* Si(001) surface with a 2×1 surface unit cell and H termination, reaction Ge2H6(g) + H* → GeH3* + GeH4(g) (exchange with a surface group; the molecule's Ge atom gives one of its own H atoms to the leaving group, and takes the surface's) at a surface Ge atom next to Si, lateral cell area of 2.36 nm²: transition-state theory on ωB97M-V//r2SCAN+rVV10 (remark: not checked against measurements) log₁₀ of the rate of crossing the barrier from the gas, per free site, in s⁻¹, at p = 1 Torr and T = 400 °C -7.1, log₁₀ of the rate of crossing the barrier from the gas, per free site, in s⁻¹, at p = 1 Torr and T = 600 °C -4.6, log₁₀ of the rate of crossing the barrier from the gas, per free site, in s⁻¹, at p = 1 Torr and T = 800 °C -3.1, log₁₀ of the rate of crossing the barrier from the gas, per free site, in s⁻¹, at p = 1 Torr and T = 1000 °C -2.0, log10(k/s⁻¹) from the adsorbed state at 400 °C 0.5, log10(k/s⁻¹) from the adsorbed state at 600 °C 3.6
* α-cristobalite SiO₂(101) slab terminated by 4.9 single Si–OH groups per nm² of surface, etch step (*O)3SiBr + HF(g) → (*O)3SiF + HBr(g) (HF replacing Br), 1.63 nm² slab model: transition-state theory on HSE06-D3(BJ)//r2SCAN+rVV10 (remark: r2SCAN+rVV10 missed its lab check on barriers) base-10 logarithm of the reaction rate in s⁻¹ per unoccupied site, starting from the gaseous reactant at 1 Torr and 25 °C -17.0, base-10 logarithm of the reaction rate in s⁻¹ per unoccupied site, starting from the gaseous reactant at 1 Torr and 250 °C -8.7, base-10 logarithm of the reaction rate in s⁻¹ per unoccupied site, starting from the gaseous reactant at 1 Torr and 600 °C -4.2, log10(k/s⁻¹) for barrier crossing from the adsorbed state at 25 °C -14.9, log10(k/s⁻¹) for barrier crossing from the adsorbed state at 250 °C -3.2, log10(k/s⁻¹) for barrier crossing from the adsorbed state at 600 °C 3.1